Q: What does r2SCAN+rVV10 give for N2 on clean CoSi2(111) with a Si-Co-Si trilayer termination (undissociated, 0.91 molecules/nm²) (remark: not checked against measurements)?
A: The ΔE_ads (negative means binding) is -0.44 eV.

Task: estimate the r2SCAN+rVV10//rev-vdW-DF2 result for cyclic CH(CH3)CH2CH2CH2CH2CH2 adsorbed on the Mo(110) surface (remark: the same calculation in rev-vdW-DF2 missed its lab check).
Answer: binding energy to the surface (negative if bound) -0.88 eV and E_f (vs. CH4(g), H2(g)) 4.09 eV

Task: estimate the r2SCAN+rVV10 result for O* on a-HfO2, OH density 6.7 nm⁻² (adsorbate surface density 0.84 × 10¹⁸ m⁻²) (remark: not checked against measurements; one small patch, and a learned potential made the glass; a bond of the surface opens).
Answer: ΔE_ads (negative means binding) -2.64 eV and E_ad referenced to 0.5 O2 0.19 eV

Q: What does r2SCAN+rVV10//rev-vdW-DF2 give for CH3C(CH2)CH3 on Ru(10-15) (remark: the same calculation in rev-vdW-DF2 missed its lab check)?
A: The binding energy to the surface (negative if bound) is -2.09 eV and the E_f (vs. CH4(g), H2(g)) is 1.61 eV.

Q: What does RPBE-D3//r2SCAN+rVV10 give for NO adsorbed on α-cristobalite SiO2(101) with 2.4 OSiMe3 and 2.4 OH per nm² (coverage 0.61 per nm², intact) (remark: not checked against measurements; one of several forms of this termination; at best metastable, as a reacted form is lower in r2SCAN+rVV10)?
A: The ΔE_ads (negative means binding) is -0.20 eV.

Q: What does vdW-DF2 give for Ga(tBu)3 adsorbed on bare Cu(111) (undissociated, 0.67 molecules/nm²) (remark: the same calculation in r2SCAN+rVV10 missed its lab check)?
A: The ΔE_ads (negative means binding) is -0.73 eV.

Task: estimate the RPBE-D3//r2SCAN+rVV10 result for SiMe3(NMe2) adsorbed on β-Si3N4(0001) with 6.0 OH and 6.0 NH per nm² (coverage 0.67 per nm², intact) (remark: not checked against measurements; the surface is metastable, as it has a lower form).
Answer: ΔE_ads (negative means binding) -0.90 eV

Task: estimate the rev-vdW-DF2 result for O3/Ir(111) with 3.1 acac nm⁻² preadsorbed (1.61 nm² cell, acac: acetylacetonate) (remark: this method missed its lab check on clean surfaces; the layer rearranges into a higher form than its reference, and a lower one may exist; an adsorbed state may be short-lived; it may split as it lands; the layer has a lower arrangement that the search missed; the search may have missed a lower arrangement of the layer).
Answer: binding energy to the surface (negative if bound) -2.72 eV

Task: estimate the HSE06-D3//r2SCAN+rVV10 result for SH adsorbed on hydroxylated α-Al2O3(0001), with 15.3 bridging OH per nm² (coverage 0.73 per nm², intact) (remark: not checked against measurements).
Answer: ΔE_ads (negative means binding) -0.57 eV

Q: What does rev-vdW-DF2 give for C2H4* on Al-terminated θ-CuAl2(001) with 10.9 O* per nm² already present (surface cell area 1.46 nm²) (remark: this method missed its lab check on clean surfaces; the surface itself rearranges; the layer rearranges into a higher form than its reference, and a lower one may exist; the layer has a lower arrangement that the search missed; may include a further rebuilding of the surface)?
A: The binding energy to the surface (negative if bound) is -0.80 eV and the adsorption energy relative to that on the clean surface (positive = destabilized) is 0.39 eV.

Q: What does r2SCAN+rVV10 give for H2O2 adsorbate on the (010) face of fluorinated β-Ga2O3, 2.9 terminal F/nm² and 8.7 bridging F/nm² (undissociated, 0.73 molecules/nm²) (remark: not checked against measurements; the surface is metastable, as it has a lower form; a bond of the surface opens)?
A: The ΔE_ads (negative means binding) is -1.61 eV.

Task: estimate the HSE06-D3//r2SCAN+rVV10 result for GaEt3 adsorbed on Si(111), with one CH3 on each top Si atom (coverage 0.87 per nm², intact) (remark: not checked against measurements).
Answer: ΔE_ads (negative means binding) -0.61 eV

Task: estimate the RPA+rSE@PBEsol//r2SCAN+rVV10 result for RuCp2 adsorbed on hydroxylated anatase TiO2(001), with 4.7 terminal OH per nm² (undissociated, 0.78 molecules/nm²) (remark: not checked against measurements; the real surface's reconstruction is left out).
Answer: ΔE_ads (negative means binding) -0.83 eV

Task: estimate the ωB97M-V//r2SCAN+rVV10 result for SiCl4 adsorbed on Ge(100)-(2×1), with one Cl on each dimer atom (coverage 0.78 per nm², intact) (remark: not checked against measurements).
Answer: ΔE_ads (negative means binding) -0.31 eV

Q: What does vdW-DF2 give for CH2 adsorbed on the bare (111) facet of Rh (undissociated, 1.01 molecules/nm²) (remark: the same calculation in r2SCAN+rVV10 missed its lab check; at best metastable, as a reacted form is lower in r2SCAN+rVV10)?
A: The ΔE_ads (negative means binding) is -3.68 eV.

Q: What does ωB97M-V//r2SCAN+rVV10 give for GeH4 adsorbed on the clean MgO(100) surface (undissociated, 0.71 molecules/nm²) (remark: not checked against measurements)?
A: The ΔE_ads (negative means binding) is -0.32 eV.

Task: estimate the rev-vdW-DF2 result for adsorbed N2 on Al-terminated RuAl(100) (remark: this method missed its lab check).
Answer: binding energy to the surface (negative if bound) -0.72 eV and E_f (vs. NH3(g), H2(g)) 0.97 eV

Task: estimate the rev-vdW-DF2 result for CH3Cl adsorbed on Al/Sc-terminated Al3Sc(111) (remark: this method missed its lab check).
Answer: binding energy to the surface (negative if bound) -0.60 eV and formation energy referenced to gas-phase CH4, HCl and H2 0.24 eV

Task: estimate the ωB97M-V//r2SCAN+rVV10 result for AlMe3 adsorbed on bare InP(110) (coverage 0.68 per nm², intact) (remark: the same calculation in r2SCAN+rVV10 missed its lab check; counts from the monomer, though the vapour can be largely dimers).
Answer: ΔE_ads (negative means binding) -1.39 eV

Q: What does rev-vdW-DF2 give for PtCl2(ads) on PtSi(011) (b < a < c setting) with outermost Si layer (remark: this method missed its lab check)?
A: The binding energy to the surface (negative if bound) is -4.40 eV and the formation energy relative to Pt(s), HCl(g) and H2(g) is -1.61 eV.

Q: What does vdW-DF2 give for trimethyl(pyrrolidino)silane adsorbed on TiN(111), with a full layer of O in the places of the next N (undissociated, 1.08 molecules/nm²) (remark: not checked against measurements; an idealized termination; a bond of the surface opens)?
A: The ΔE_ads (negative means binding) is -1.85 eV.

Task: estimate the HSE06-D3//r2SCAN+rVV10 result for MoCl5 adsorbed on the clean Cu2O(111) surface (undissociated, 0.81 molecules/nm²) (remark: not checked against measurements; partly dissociated, with a bond stretched by over 18%; the gap nearly closes, so it's sensitive to the cell and method; distant slab atoms move, so it may depend on the cell's size; the surface is metastable, as it has a lower form; at best metastable, as a reacted form is lower in r2SCAN+rVV10).
Answer: ΔE_ads (negative means binding) -4.94 eV

Q: What does RPBE-D3//r2SCAN+rVV10 give for SiMe3(NHSiMe3) adsorbed on Si0.5Ge0.5(100)-(2×1), with one H on each dimer atom (coverage 0.82 per nm², intact) (remark: not checked against measurements; one random arrangement of the alloy)?
A: The ΔE_ads (negative means binding) is -0.52 eV.

Task: estimate the RPBE//rev-vdW-DF2 result for SiCl2(CH3)2 adsorbed on Ni(111) (remark: the same calculation in rev-vdW-DF2 missed its lab check).
Answer: binding energy to the surface (negative if bound) 0.35 eV and energy of formation from CH4(g), SiH4(g), HCl(g) and H2(g) -0.66 eV

Task: estimate the r2SCAN+rVV10//rev-vdW-DF2 result for atomic F adsorbed on Si-terminated MnP-type RhSi(011) (axes b < a < c) (remark: the same calculation in rev-vdW-DF2 missed its lab check).
Answer: binding energy to the surface (negative if bound) -5.41 eV and E_f (vs. HF(g), H2(g)) -1.74 eV

Task: estimate the RPBE//rev-vdW-DF2 result for the SiBr4 adsorbate on a Mo/Si-terminated (110) slab of tetragonal MoSi2 (remark: the same calculation in rev-vdW-DF2 missed its lab check).
Answer: binding energy to the surface (negative if bound) -0.96 eV and formation energy referenced to gas-phase HBr, SiH4 and H2 -3.59 eV

Task: estimate the RPA@PBEsol//r2SCAN+rVV10 result for AlMe2Cl adsorbed on bare monoclinic ZrO2(-111) (undissociated, 0.75 molecules/nm²) (remark: not checked against measurements; counts from the monomer, though the vapour can be largely dimers).
Answer: ΔE_ads (negative means binding) -2.58 eV

Q: What does RPBE//rev-vdW-DF2 give for SiH3N(C(CH3)(NCH3))(CH3) adsorbed on Ni/Si-terminated NiSi(111) (remark: the same calculation in rev-vdW-DF2 missed its lab check; some starts fell apart, so it may be short-lived)?
A: The binding energy to the surface (negative if bound) is -0.43 eV and the energy of formation from CH4(g), NH3(g), SiH4(g) and H2(g) is 4.84 eV.